At the r2SCAN+rVV10 level, K2PtCl6-type Rb₂TeCl₆ shows a one-dimensional r.m.s. amplitude of vibration of rubidium atoms at 0 K of 0.063 Å, a one-dimensional r.m.s. amplitude of vibration of tellurium atoms at 0 K of 0.042 Å and a one-dimensional r.m.s. amplitude of vibration of chlorine atoms at 0 K of 0.072 Å.
According to r2SCAN, C15 CaPd₂ has a one-dimensional r.m.s. amplitude of vibration of calcium atoms at 0 K of 0.055 Å and a one-dimensional r.m.s. amplitude of vibration of palladium atoms at 0 K of 0.039 Å.
At the r2SCAN level, stannite Cu₂MnSnSe₄ [No. 121] shows a one-dimensional r.m.s. amplitude of vibration of copper atoms at 0 K of 0.055 Å, a one-dimensional r.m.s. amplitude of vibration of manganese atoms at 0 K of 0.052 Å, a one-dimensional r.m.s. amplitude of vibration of tin atoms at 0 K of 0.039 Å and a one-dimensional r.m.s. amplitude of vibration of selenium atoms at 0 K of 0.044 Å.
At the r2SCAN level, CuMgScSe3 [Cmcm] shows a one-dimensional r.m.s. amplitude of vibration of copper atoms at 0 K of 0.052 Å, a one-dimensional r.m.s. amplitude of vibration of magnesium atoms at 0 K of 0.075 Å, a one-dimensional r.m.s. amplitude of vibration of scandium atoms at 0 K of 0.051 Å and a one-dimensional r.m.s. amplitude of vibration of selenium atoms at 0 K of 0.044 Å.
According to r2SCAN, Sr₂CaO₃ [No. 164] has a one-dimensional r.m.s. amplitude of vibration of strontium atoms at 0 K of 0.038 Å, a one-dimensional r.m.s. amplitude of vibration of calcium atoms at 0 K of 0.047 Å and a one-dimensional r.m.s. amplitude of vibration of oxygen atoms at 0 K of 0.060 Å.
According to r2SCAN+rVV10, rhombohedral Bi₂Se₃ [No. 166] has a one-dimensional r.m.s. amplitude of vibration of bismuth atoms at 0 K of 0.037 Å and a one-dimensional r.m.s. amplitude of vibration of selenium atoms at 0 K of 0.045 Å.
At the r2SCAN level, half-Heusler MnPtSn [No. 216] shows a one-dimensional r.m.s. amplitude of vibration of manganese atoms at 0 K of 0.046 Å, a one-dimensional r.m.s. amplitude of vibration of platinum atoms at 0 K of 0.032 Å and a one-dimensional r.m.s. amplitude of vibration of tin atoms at 0 K of 0.036 Å.
At the r2SCAN+rVV10 level, IrSbS₄ [No. 12] shows a one-dimensional r.m.s. amplitude of vibration of iridium atoms at 0 K of 0.028 Å, a one-dimensional r.m.s. amplitude of vibration of antimony atoms at 0 K of 0.035 Å and a one-dimensional r.m.s. amplitude of vibration of sulfur atoms at 0 K of 0.047 Å.